compound; symmetry; system; theory; remark; result
t-Hf0.5Zr0.5O2 (101) slab in vacuum (P42/nmc, 8 cation layers); -; indexed on a 3.6 × 3.6 × 5.2 Å cell, Hf and Zr in alternate planes, with 4 H2O taken up on each face per 45 Å² cell; PBEsol on r2SCAN+rVV10 geometries; the same calculation in r2SCAN+rVV10 missed its lab check; "surface energy (mean of both faces, relative to the crystal and free H2O at 0 K) -0.34 J m⁻²; binding energy per adsorbed H2O relative to the pristine film (negative for favorable binding) -1.095 eV"
a free-standing (111) film of 3 cation layers cut from brookite (Pbca) TiO2; -; indexed on a 9.2 × 5.4 × 5.1 Å cell, bare; PBEsol on r2SCAN+rVV10 geometries; not checked against measurements; "surface energy (mean of both faces) 0.88 J m⁻²; size of the vacuum-level shift from one face to the other 0.00 eV"
freestanding (100)-oriented rutile SnO2 (P42/mnm) film 6 cation layers thick; -; 2×1 cell, with 1 NH3 taken up on each face per 30 Å² cell; PBEsol on r2SCAN+rVV10 geometries; not checked against measurements; "surface energy (mean of both faces, relative to the crystal and free NH3 at 0 K) 0.39 J m⁻²; E_rel (refs. bulk P42/mnm rutile and free NH3, 0 K) 124.3 meV per cation; binding energy per adsorbed NH3 relative to the pristine film (negative for favorable binding) -1.658 eV"
scandium trialuminide; Pm-3m; (111) face; rev-vdW-DF2; not checked against measurements; surface energy 1.38 J m⁻²
t-HfO2 (110) slab in vacuum (P42/nmc, 6 cation layers); -; indexed on a 3.6 × 3.6 × 5.2 Å cell, with 2 × (O replaced by NH) on each face per 26 Å² cell; r2SCAN on r2SCAN+rVV10 geometries; "not checked against measurements; it may have no barrier to the lower form; only metastable"; "surface energy (mean of both faces, relative to the crystal and free NH3 and H2O at 0 K) 3.25 J m⁻²; energy with respect to the bulk monoclinic (P21/c) phase and isolated NH3 and H2O molecules at 0 K 1027.9 meV per cation"
vacuum-separated ZrO2 (101) slab containing 8 cation planes and constructed from the non-centrosymmetric orthorhombic structure (space group Pca2_1); -; polar axis c, in-plane lattice relaxed, with areas as cut, with 1 × (OH⁻ added on the positive face and H⁺ added on the negative face) per 37 Å² cell; r2SCAN on r2SCAN+rVV10 geometries; not checked against measurements; "surface energy (mean of both faces, relative to the crystal and free H2O at 0 K) 1.14 J m⁻²; relative energy (references: bulk monoclinic P21/c and free H2O, 0 K) 378.8 meV per cation; bulk energy of the parent phase with respect to monoclinic P21/c bulk 50.0 meV per cation"
wolfram; Im-3m; (6 5 -1) free surface, unreconstructed, vicinal to (110); LDA on rescaled PBEsol geometries; not checked against measurements; surface energy 3.82 J m⁻²
Ni2Si; Pnma; (102) surface, outer planes as cut: Si/Ni/Ni/Ni2 at depths of 0.0/0.2/0.7/1.1 Å, axes: 5.0 × 3.7 × 7.0 Å; RPBE//rev-vdW-DF2; not checked against measurements; surface energy (at mid-range chemical potentials) 2.02 J m⁻²
a free-standing (100) film of 6 cation layers cut from cubic (fluorite, Fm-3m) CeO2; -; with 1 NH3 taken up on each face per 29 Å² cell; HSE06 on r2SCAN+rVV10 geometries; not checked against measurements; "surface energy (mean of both faces, relative to the crystal and free NH3 at 0 K) 1.17 J m⁻²; energy relative to the bulk cubic (fluorite, Fm-3m) phase and free NH3 at 0 K 359.3 meV per cation; binding energy per adsorbed NH3 relative to the pristine film (negative for favorable binding) -0.661 eV"
iridium monosilicide; Pnma; (101) face, outer planes as cut: Ir2/Si/Si/Si at depths of 0.0/0.2/0.7/1.7 Å, axes: 5.6 × 3.3 × 6.3 Å; rev-vdW-DF2; not checked against measurements; surface energy 2.42 J m⁻²
platinum monosilicide; Pnma; (102) face, outer planes as cut: Si/Pt/Si2/Pt at depths of 0.0/0.1/0.4/0.7 Å, axes: 5.7 × 3.6 × 6.0 Å; r2SCAN+rVV10//rev-vdW-DF2; not checked against measurements; surface energy (at mid-range chemical potentials) 1.91 J m⁻²
a free-standing (100) film of 6 cation layers cut from β (C2/m) Ga2O3; -; indexed on a 12.2 × 3.0 × 5.8 Å cell, 2×1 cell, with 1 × (O replaced by 2 Cl) on each face per 35 Å² cell; PBEsol on r2SCAN+rVV10 geometries; not checked against measurements; "surface energy (mean of both faces, relative to the crystal and free HCl and H2O at 0 K) 0.39 J m⁻²; energy relative to the bulk β (C2/m) phase and free HCl and H2O at 0 K 70.8 meV per cation; E(products) − E(reactants) per O replaced by 2 Cl when the clean slab reacts with HCl and liberates H2O -0.452 eV; size of the vacuum-level shift from one face to the other 0.00 eV"
titanium monosilicide; Pnma; (201) face, outer planes as cut: Ti/Ti/TiSi/Si at depths of 0.0/0.1/0.7/1.3 Å, axes: 6.5 × 3.6 × 5.0 Å; RPBE//rev-vdW-DF2; not checked against measurements; surface energy (at mid-range chemical potentials) 2.39 J m⁻²
unsupported AlN(110) film (NaCl structure, Fm-3m, 7 cation layers); -; bare; r2SCAN on r2SCAN+rVV10 geometries; not checked against measurements; "surface energy (mean of both faces) 3.56 J m⁻²; formation energy E_f with respect to bulk wurtzite (P63mc) 1061.1 meV per cation; energy of the crystal that it was cut from relative to the bulk wurtzite (P63mc) phase 331.0 meV per cation; size of the vacuum-level shift from one face to the other 0.02 eV"
Ir; Fm-3m; (5 -1 1) surface, unreconstructed, vicinal to (100); PBEsol; not checked against measurements; surface energy 3.37 J m⁻²